1. wurtzite aluminum nitride, C_N–Be_Al, charge -1, spin 1/2, about C3v symmetry, nucleus: Al with 4 N at 1.89 to 1.90 Å, 4.79 Å from the atom with the most spin, mean of 3 alike: PBEsol on HSE06 geometries quadrupole coupling eQVzz/h of ²⁷Al 0.85 MHz, net spin on the atom (in its Voronoi cell) 0.006 electrons
2. theta-alumina, Mg_Al–Ga_Al, charge 0, spin 1/2, on the Al site with 4 O at a mean 1.77 Å and the Al site with 6 O at a mean 1.93 Å, about C1 symmetry, nucleus: Al with 4 O at 1.73 to 1.82 Å, 1.82 Å from the atom with the most spin: DFT-HSE06 (remark: HSE06, which gave the structure, may spread the hole too far) quadrupole coupling eQVzz/h of ²⁷Al 10.1 MHz, field-gradient asymmetry η 0.38, net spin on the atom (in its Voronoi cell) -0.004 electrons, net s spin on the atom (in its PAW sphere) -0.003 electrons, net p spin on the atom (in its PAW sphere) -0.005 electrons, net d spin on the atom (in its PAW sphere) 0.001 electrons